Computed values

crystal & space group & system & functional & result \\
\hline
BaCd2Sb2 & - & (10-11) film, about 7 Å thick (on the ordered crystal's own axes), with Sr for the outermost Ba & DFT (PBEsol) & mean distance to the closest neighbouring atom 2.932 angstrom; thickness t measured between outermost atomic centres 4.368 angstrom; distance from a substituted site to the nearest host atom in the film 3.371 angstrom \\
MoO2Br2 & Cc & sheet, 2 layers & rev-vdW-DF2 & mean distance to the closest neighbouring atom 2.039 angstrom; thickness t measured between outermost atomic centres 12.44 angstrom; average interlayer spacing 7.569 angstrom \\
PdTe2 & Pa-3 & (001) surface, 10.2 Å film & DFT (PBE) & mean distance to the closest neighbouring atom 2.726 angstrom; slab thickness between the outermost nuclei 8.536 angstrom; min. internuclear distance 2.709 angstrom \\
Mn2FeSn & Ama2 & (100) surface, 6.4 Å film & DFT (PBE) & mean distance to the closest neighbouring atom 2.562 angstrom; slab thickness between the outermost nuclei 4.982 angstrom; min. internuclear distance 2.447 angstrom \\
C11b MoSi2 & - & (110) facet, 11.3 Å film & DFT (PBEsol) & mean distance to the closest neighbouring atom 2.544 angstrom; slab thickness between the outermost nuclei 9.008 angstrom; min. internuclear distance 2.503 angstrom \\
W3Ge2Si4 & C2/m & (100) facet, 17.8 Å film & DFT (LDA) & mean distance to the closest neighbouring atom 2.537 angstrom; slab thickness between the outermost nuclei 17.09 angstrom; min. internuclear distance 2.395 angstrom \\
ZnSe & - & (110) facet, 11.9 Å film & DFT (PBEsol) & mean distance to the closest neighbouring atom 2.405 angstrom; slab thickness between the outermost nuclei 10.33 angstrom; min. internuclear distance 2.381 angstrom \\
MgLiSn & F-43m & (110) facet, 6.7 Å film & DFT (PBEsol) & mean distance to the closest neighbouring atom 2.724 angstrom; slab thickness between the outermost nuclei 6.276 angstrom; min. internuclear distance 2.599 angstrom \\